Ge on Al's site next to Zn on Al's site in wurtzite AlN in P63mc (charge +1, spin 1/2, about C1 symmetry, nucleus: N with 3 Al at 1.85 to 1.89 Å and 1 Zn at 1.95 Å, 3.29 Å from the atom with the most spin) was studied in DD-PBE0 on HSE06 geometries, where its isotropic ¹⁴N hyperfine coupling a equals 2.41 MHz, its axial ¹⁴N hyperfine coupling b (A∥ = a + 2b) equals 3.60 MHz, its quadrupole coupling eQVzz/h of ¹⁴N equals 1.10 MHz and its net spin on the atom (in its Voronoi cell) equals 0.067 electrons.